## Zr solute atom at the [1-10]-axis Σ3 symmetric tilt CSL boundary on the (112) plane of bcc W, one solute atom per 0.74 nm²
DFT (r2SCAN) results
remark: this method missed its lab check
E_seg,min (from a bulk W substitutional site, negative if bound): -0.07 eV

## phosphorus at the coincidence-lattice interface between the (001) faces of W and TiN, one solute atom per 0.80 nm², matched at 8:9 surface cells, rotated by 45°, TiN strained by -0.2% and -0.2%
DFT (r2SCAN) results
remark: not checked against measurements; an idealized interface, with no sites tried inside the TiN
E_seg,min (from a bulk W substitutional site, negative if bound): -3.31 eV